When the (001) facet of delta-titanium nitride (10.5 Å film) is calculated with r²SCAN (remark: doubtful: it includes the strain energy of another functional's geometry), the E_surf is 1.40 J/m2. We ran PET-OMAD-S (machine-learned potential) on the (11-20) facet of trigonal CdHgSe₂ (space group P3m1) (6.5 Å film) and found that its E_surf is 0.25 J/m2. We ran PET-MAD-S 1.6 (machine-learned potential) on the (100) facet of rutile magnesium fluoride (11.6 Å film) and found that its E_surf is 0.88 J/m2. When the (11-20) facet of CuPt-ordered Ga₂AsSb (4.2 Å film) is calculated with optB88-vdW (remark: doubtful: it includes the strain energy of another functional's geometry), the E_surf is 0.50 J/m2. We ran GGA-PBE on the (010) surface of Ca2SnGe (space group Amm2) (4.7 Å film) and found that its E_surf is 0.83 J/m2. When the (110) facet of tetragonal WGeSi (space group I4mm) (9.3 Å film) is calculated with GGA-PBE, the E_surf is 1.93 J/m2. When the (11-20) facet of rhombohedral TaCu (space group R-3m) (6.9 Å film) is calculated with PET-MAD-S 1.6 (machine-learned potential), the E_surf is 2.00 J/m2. When the (100) facet of tetragonal Y₂BiO₂ (space group I4/mmm) (9.7 Å film) is calculated with DFT-LDA, the E_surf is 1.22 J/m2.